First-principles data

Q: What does HSE06 give for Ca on Al's site next to interstitial H in alpha-Al2O3 in R-3c (charge +1, spin 1/2, about C1 symmetry, nucleus: Al with 6 O at 1.79 to 2.24 Å, 2.24 Å from the atom with the most spin)?
A: The quadrupole coupling eQVzz/h of ²⁷Al is -7.72 MHz, the field-gradient asymmetry η is 0.74, the net spin on the atom (in its Voronoi cell) is -0.007 electrons, the net s spin on the atom (in its PAW sphere) is -0.002 electrons, the net p spin on the atom (in its PAW sphere) is -0.004 electrons and the net d spin on the atom (in its PAW sphere) is -0.001 electrons.

Task: estimate the DD-r2SCAN result for mercury on the germanium site in argutite (germania) (ground-state structure at each charge state q) (remark: not checked against measurements).
Answer: relaxation volume (charge 0) 11.0 Å³

Task: estimate the r2SCAN+rVV10 result for an O vacancy near the interface between monoclinic ZrO2(001) and amorphous SiO2, ZrO2 on top (0.2 Å into the monoclinic ZrO2 from interface 1, total charge 0, reaction: the O vacancy + H2 → 2 H on its cations) (remark: one path at one site in one model; not checked against measurements).
Answer: energy of the initial state relative to the neutral site alone and H2 in the gas -0.12 eV, energy of the transition state relative to the neutral site alone and H2 in the gas 0.51 eV and energy of the final state relative to the neutral site alone and H2 in the gas -1.07 eV

Q: What does r2SCAN ΔSCF on r2SCAN+rVV10 geometries give for a surface Co atom (bonded to 9 Co, and to Cl and W of the adsorbate; 0.1 Å above the adsorbate-free surface's top heavy atom; one of 4 alike) beside reacted WCl6 (split into Cl4W (on Co) and 2 × Cl (on Co)) on clean Co(0001) (coverage 1.19 × 10¹⁴ cm⁻²) (remark: its lab check passed, but had no case like this; its calibration, in a metal, may not carry over; other products may be lower; about the mean of a spin-split line)?
A: The core-level Co 2p3/2 binding energy (from the Fermi level, calibrated to one measured line) is 778.23 eV.